Calculated properties

We ran DFT-r2SCAN on CoSi2 on ZnS(001) and found that its specific interface energy γ_i is 1.18 J/m^2.
We ran DFT-r2SCAN on Ru2Si on BP(110) and found that its specific interface energy γ_i is 1.52 J/m^2.
We ran DFT-r2SCAN on Ru2Si on BAs(110) and found that its specific interface energy γ_i is 1.25 J/m^2.
We ran DFT-r2SCAN on TiSi on Si(110) and found that its specific interface energy γ_i is 1.39 J/m^2.
When Ru2Si on InAs(001) is calculated with DFT-r2SCAN, the specific interface energy γ_i is 1.23 J/m^2.
When CoSi2 on Si(110), with interfacial As is calculated with DFT-r2SCAN, the specific interface energy γ_i is 1.03 J/m^2.
When Tl on InAs(110) is calculated with DFT-r2SCAN, the specific interface energy γ_i is 0.525 J/m^2.
We ran DFT-r2SCAN on Ca5Ge3 on SiGe(001) and found that its specific interface energy γ_i is 0.158 J/m^2.
When YGe on Ge(110) is calculated with DFT-r2SCAN, the specific interface energy γ_i is 0.744 J/m^2.
We ran DFT-r2SCAN on WC on BeTe(110) and found that its specific interface energy γ_i is 2.57 J/m^2.
We ran DFT-r2SCAN on Zn on GaP(001) and found that its specific interface energy γ_i is 0.543 J/m^2.
We ran DFT-r2SCAN on Gd3Si5 on Si(001) and found that its specific interface energy γ_i is 1.15 J/m^2.
We ran DFT-r2SCAN on In on GaP(001) and found that its specific interface energy γ_i is 0.341 J/m^2.
We ran DFT-r2SCAN on NbB2 on ZnS(001) and found that its specific interface energy γ_i is 0.384 J/m^2.
We ran DFT-r2SCAN on Pt on ZnS(110) and found that its specific interface energy γ_i is 1.00 J/m^2.
When C49-TiSi2 on BP(001) is calculated with DFT-r2SCAN, the specific interface energy γ_i is 1.20 J/m^2.
We ran DFT-r2SCAN on Y3Si5 on InGaAs2(110) and found that its specific interface energy γ_i is -0.0504 J/m^2.
We ran DFT-r2SCAN on Gd on BeTe(001) and found that its specific interface energy γ_i is -1.57 J/m^2.
When Lu on SiGe(001) is calculated with DFT-r2SCAN, the specific interface energy γ_i is -2.91 J/m^2.
We ran DFT-r2SCAN on Cd on InAs(001) and found that its specific interface energy γ_i is 0.403 J/m^2.
We ran DFT-r2SCAN on TiGe2 on BeTe(001) and found that its specific interface energy γ_i is 0.957 J/m^2.
When Na on InGaAs2(001) is calculated with DFT-r2SCAN, the specific interface energy γ_i is -0.749 J/m^2.
We ran DFT-r2SCAN on Mo on CdSe(0001) and found that its specific interface energy γ_i is 1.21 J/m^2.
When Pt on SiGe(001) is calculated with DFT-r2SCAN, the specific interface energy γ_i is -4.13 J/m^2.
We ran DFT-r2SCAN on Au on InP(110) and found that its specific interface energy γ_i is 0.507 J/m^2.
We ran DFT-r2SCAN on La on BP(110) and found that its specific interface energy γ_i is -2.22 J/m^2.
We ran DFT-r2SCAN on Ni2Si on Ge(111) and found that its specific interface energy γ_i is 1.04 J/m^2.
We ran DFT-r2SCAN on LaSi on SiGe(001) and found that its specific interface energy γ_i is 0.522 J/m^2.
When Mo2C on BeTe(001) is calculated with DFT-r2SCAN, the specific interface energy γ_i is 1.91 J/m^2.
We ran DFT-r2SCAN on Ho on BeTe(001) and found that its specific interface energy γ_i is -1.21 J/m^2.
We ran DFT-r2SCAN on IrGe on CdSe(10-10) and found that its specific interface energy γ_i is 1.05 J/m^2.
We ran DFT-r2SCAN on Lu on InGaP2(001) and found that its specific interface energy γ_i is -3.40 J/m^2.